amorphous In-Zn oxide (In:Zn = 1:1), Zn atom (bonded to 4 O; 2.74 Å from the defect) at interstitial H (charge -1; as H on metal; nearest metals In at 1.8 Å, Zn at 2.3 Å, Zn at 2.7 Å, Zn at 2.9 Å and Zn at 3.0 Å) by LAK on r²SCAN geometries (remark: such values missed their lab check; a learned potential made the glass; usually not the lowest form at this charge; includes a lasting rearrangement of the glass) → quadrupole coupling C_Q of ⁶⁷Zn 14.0 MHz
amorphous In-Ga-Zn oxide (In:Ga:Zn = 1:3:6), Zn atom (bonded to 3 O; to 4 O without the defect; 2.88 Å from the defect) at interstitial H (charge -1; as a hydroxyl; nearest metals Zn at 2.5 Å, Ga at 2.5 Å, In at 2.6 Å, Zn at 2.6 Å and Zn at 2.9 Å) by HSE06 on r²SCAN geometries (remark: such values missed their lab check; a learned potential made the glass; metals trap two of the electrons, and in HSE06 such forms are almost never as stable as charge +1; includes a lasting rearrangement of the glass) → quadrupole coupling C_Q of ⁶⁷Zn 21.5 MHz
a-InGaZnO4 at a low density of 5.24 g/cm³, Zn atom (bonded to 4 O; 2.83 Å from the defect) at interstitial H (charge -1; as H on metal; nearest metals In at 1.8 Å, In at 1.9 Å, Zn at 2.8 Å, Zn at 3.0 Å and Zn at 3.3 Å) by HSE06 on r²SCAN geometries (remark: such values missed their lab check; a learned potential made the glass; usually not the lowest form at this charge; includes a lasting rearrangement of the glass; the sign means little, as η is near 1) → quadrupole coupling C_Q of ⁶⁷Zn -23.6 MHz
amorphous 2:2:1 indium-gallium-zinc oxide, Zn atom (bonded to 4 O; 2.69 Å from the defect) at interstitial H (charge -1; as a hydroxyl; nearest metals Zn at 2.2 Å, In at 2.5 Å, In at 2.6 Å, Ga at 2.7 Å and Zn at 2.7 Å) by HSE06 on r²SCAN geometries (remark: such values missed their lab check; a learned potential made the glass; metals trap two of the electrons, and in HSE06 such forms are almost never as stable as charge +1; includes a lasting rearrangement of the glass) → quadrupole coupling C_Q of ⁶⁷Zn 17.3 MHz
amorphous In-Ga-Zn oxide (In:Ga:Zn = 3:1:2), Zn atom (bonded to 4 O; 3.54 Å from the defect) at interstitial H (charge -1; as H on metal; nearest metals In at 1.8 Å, Ga at 2.2 Å, Zn at 2.3 Å, In at 3.1 Å and In at 3.3 Å) by LAK on r²SCAN geometries (remark: such values missed their lab check; a learned potential made the glass; usually not the lowest form at this charge) → quadrupole coupling C_Q of ⁶⁷Zn -18.9 MHz
amorphous 1:1:2 indium-gallium-zinc oxide, Zn atom (bonded to 4 O at 1.90 to 2.23 Å), defect-free, melt-quenched sample 3 by DFT (r2SCAN) (remark: such values missed their lab check; a learned potential made the glass; the sign means little, as η is near 1) → quadrupole coupling C_Q of ⁶⁷Zn -32.2 MHz, field-gradient asymmetry η 0.96
amorphous gallium-zinc oxide (1:2 Ga:Zn), Zn atom (bonded to 4 O at 1.94 to 2.16 Å), defect-free, melt-quenched sample 1 by DFT (r2SCAN) (remark: such values missed their lab check; a learned potential made the glass) → quadrupole coupling C_Q of ⁶⁷Zn -12.2 MHz, field-gradient asymmetry η 0.43
amorphous 5:1:3 indium-gallium-zinc oxide, Zn atom (bonded to 4 O; 3.89 Å from the defect) at an O vacancy (charge +2; the missing O was bonded to 2 In and 1 Zn; nearest metals Zn at 2.0 Å, In at 2.4 Å, In at 2.5 Å, In at 3.4 Å and In at 3.5 Å) by LAK on r²SCAN geometries (remark: such values missed their lab check; a learned potential made the glass) → quadrupole coupling C_Q of ⁶⁷Zn 18.6 MHz
amorphous In-Zn oxide (In:Zn = 1:3), Zn atom (bonded to 4 O; 2.69 Å from the defect) at an O vacancy holding two H (charge 0; as two H on metals; the missing O was bonded to 1 In and 3 Zn; nearest metals Zn at 1.9 Å, Zn at 2.1 Å, Zn at 2.2 Å, In at 2.3 Å and Zn at 3.0 Å) by HSE06 on r²SCAN geometries (remark: such values missed their lab check; a learned potential made the glass) → quadrupole coupling C_Q of ⁶⁷Zn -22.2 MHz
amorphous In-Ga-Zn oxide (In:Ga:Zn = 2:1:1), Zn atom (bonded to 5 O; 2.62 Å from the defect) at an O vacancy holding one H (charge -1; as H on metal; the missing O was bonded to 1 In, 1 Ga and 1 Zn; nearest metals In at 2.2 Å, In at 2.6 Å, Ga at 3.3 Å, Zn at 3.6 Å and Ga at 3.8 Å) by HSE06 on r²SCAN geometries (remark: such values missed their lab check; a learned potential made the glass; it may ionize in a larger cell; metals trap two of the electrons, and in HSE06 such forms are almost never as stable as charge +1; includes a lasting rearrangement of the glass) → quadrupole coupling C_Q of ⁶⁷Zn 22.3 MHz
amorphous 1:2:1 indium-gallium-zinc oxide, Zn atom (bonded to 4 O; 3.97 Å from the defect) at interstitial H (charge -1; as H on metal; nearest metals Zn at 1.7 Å, In at 2.0 Å, In at 2.6 Å, Zn at 3.0 Å and Ga at 3.1 Å) by HSE06 on r²SCAN geometries (remark: such values missed their lab check; a learned potential made the glass; usually not the lowest form at this charge; the sign means little, as η is near 1) → quadrupole coupling C_Q of ⁶⁷Zn 18.7 MHz
amorphous indium-zinc oxide (1:2 In:Zn), Zn atom (bonded to 4 O at 1.90 to 2.05 Å), defect-free, melt-quenched sample 2 by DFT (r2SCAN) (remark: such values missed their lab check; a learned potential made the glass) → quadrupole coupling C_Q of ⁶⁷Zn -20.8 MHz, field-gradient asymmetry η 0.87
amorphous 4:1:1 indium-gallium-zinc oxide, Zn atom (bonded to 5 O; to 6 O without the defect; 2.43 Å from the defect) at an O vacancy (charge +2; the missing O was bonded to 2 In and 2 Zn; nearest metals In at 2.0 Å, Zn at 2.4 Å, In at 2.7 Å, Zn at 2.8 Å and In at 3.4 Å) by LAK on r²SCAN geometries (remark: such values missed their lab check; a learned potential made the glass; includes a lasting rearrangement of the glass) → quadrupole coupling C_Q of ⁶⁷Zn 21.2 MHz
amorphous 1:1:4 indium-gallium-zinc oxide, Zn atom (bonded to 4 O at 1.92 to 2.03 Å), defect-free, melt-quenched sample 4 by DFT (r2SCAN) (remark: such values missed their lab check; a learned potential made the glass) → quadrupole coupling C_Q of ⁶⁷Zn 21.0 MHz, field-gradient asymmetry η 0.65
amorphous 1:3:2 indium-gallium-zinc oxide, Zn atom (bonded to 5 O; 2.73 Å from the defect) at an O vacancy holding one H (charge -1; as H on metal; the missing O was bonded to 1 In and 3 Ga; nearest metals Ga at 1.8 Å, Ga at 2.2 Å, In at 2.2 Å, Ga at 2.4 Å and Ga at 3.0 Å) by LAK on r²SCAN geometries (remark: such values missed their lab check; a learned potential made the glass; metals trap two of the electrons, and in HSE06 such forms are almost never as stable as charge +1; includes a lasting rearrangement of the glass) → quadrupole coupling C_Q of ⁶⁷Zn -20.7 MHz
amorphous In-Ga-Zn oxide (In:Ga:Zn = 2:1:2), Zn atom (bonded to 4 O; 3.99 Å from the defect) at interstitial H (charge +1; as a hydroxyl; nearest metals Ga at 2.3 Å, Zn at 2.5 Å, In at 2.5 Å, Ga at 2.6 Å and Zn at 2.9 Å) by DFT (r2SCAN) (remark: such values missed their lab check; a learned potential made the glass) → quadrupole coupling C_Q of ⁶⁷Zn 9.7 MHz, field-gradient asymmetry η 0.53
amorphous 2:1:3 indium-gallium-zinc oxide, Zn atom (bonded to 4 O; 3.72 Å from the defect) at interstitial H (charge +1; as a hydroxyl; nearest metals Zn at 2.4 Å, Zn at 2.4 Å, In at 2.7 Å, In at 2.8 Å and In at 2.8 Å) by DFT (r2SCAN) (remark: such values missed their lab check; a learned potential made the glass) → quadrupole coupling C_Q of ⁶⁷Zn -20.0 MHz, field-gradient asymmetry η 0.69
amorphous 3:1:1 indium-gallium-zinc oxide, Zn atom (bonded to 4 O; 2.89 Å from the defect) at interstitial H (charge -1; as H on metal; nearest metals In at 1.9 Å, In at 2.0 Å, In at 2.7 Å, Zn at 2.9 Å and In at 3.2 Å) by DFT (r2SCAN) (remark: such values missed their lab check; a learned potential made the glass; usually not the lowest form at this charge; includes a lasting rearrangement of the glass) → quadrupole coupling C_Q of ⁶⁷Zn 16.0 MHz, field-gradient asymmetry η 0.59
amorphous 3:2:1 indium-gallium-zinc oxide, Zn atom (bonded to 5 O; 2.47 Å from the defect) at interstitial H (charge -1; as a hydroxyl; nearest metals Zn at 2.5 Å, Ga at 2.5 Å, In at 2.7 Å, In at 2.8 Å and Ga at 3.0 Å) by DFT (r2SCAN) (remark: such values missed their lab check; a learned potential made the glass; metals trap two of the electrons, and in HSE06 such forms are almost never as stable as charge +1) → quadrupole coupling C_Q of ⁶⁷Zn -16.4 MHz, field-gradient asymmetry η 0.74
amorphous 5:1:6 indium-gallium-zinc oxide, Zn atom (bonded to 4 O at 1.94 to 2.00 Å), defect-free, melt-quenched sample 4 by r²SCAN with semicore states (remark: such values missed their lab check; a learned potential made the glass) → quadrupole coupling C_Q of ⁶⁷Zn 23.1 MHz
amorphous indium-zinc oxide (1:5 In:Zn), Zn atom (with a share of the trapped electrons; neighbours O at 1.89, 1.98 and 2.06 Å; nearest metal Zn at 2.46 Å; 2.44 Å from the defect) at interstitial H (charge -1; as a hydroxyl; nearest metals Zn at 2.4 Å, Zn at 2.5 Å, Zn at 2.5 Å, Zn at 2.5 Å and Zn at 2.6 Å) by DFT (r2SCAN) (remark: such values missed their lab check; a learned potential made the glass; it may ionize in a larger cell; metals trap two of the electrons, and in HSE06 such forms are almost never as stable as charge +1; the sign means little, as η is near 1) → quadrupole coupling C_Q of ⁶⁷Zn 23.4 MHz, field-gradient asymmetry η 0.94